PET-MAD-S 1.6 (machine-learned potential) run on Sc4S [R-3m] finished: volume = 23 Å3/atom
SevenNet-l3i5 (machine-learned potential) run on RuYO4 [P2_1/c, monoclinic] finished: volume = 12 Å3/atom
PET-OMat-S (machine-learned potential) run on SnAg3La4 [I4/mmm, tetragonal] finished: volume = 29 Å3/atom
DFT-PBEsol run on Ti5WGe2Si2 [Cmmm] finished: volume = 15 Å3/atom
DFT-r2SCAN run on SrRuSi2 [P21/m] finished: volume = 19 Å3/atom
PET-OMAD-S (machine-learned potential) run on Sn6GaBa2 [Fm-3m, cubic] finished: volume = 30 Å3/atom
DFT-PBEsol run on Ga2Mn2Ge [P-3m1, trigonal] finished: volume = 14 Å3/atom
DFT-PBEsol run on Sr2RaS3 [P-3m1, trigonal] finished: volume = 29 Å3/atom
EAM (force field) run on MoPt2-type Pt2W finished: volume = 16 Å3/atom
PET-OMat-S (machine-learned potential) run on In3AsS3 [Cm, monoclinic] finished: volume = 29 Å3/atom
DFT-r2SCAN run on Pd5AgPt2Mg4 [C2/m, monoclinic] finished: volume = 16 Å3/atom
r2SCAN+D3(BJ) run on Cu5Mo [P4/mmm, tetragonal] finished: volume = 12 Å3/atom
PET-OMAD-S (machine-learned potential) run on InAg2Zr [Fm-3m, cubic] finished: volume = 19 Å3/atom
PET-OMat-S (machine-learned potential) run on HfZrMoGe2 [Cmmm] finished: volume = 18 Å3/atom
PET-MAD-S 1.6 (machine-learned potential) run on Zr3Se2 [Fmmm, orthorhombic] finished: volume = 22 Å3/atom
MACE-MPA-0 (machine-learned potential) run on RhBa2 [P4_2/mnm, tetragonal] finished: volume = 43 Å3/atom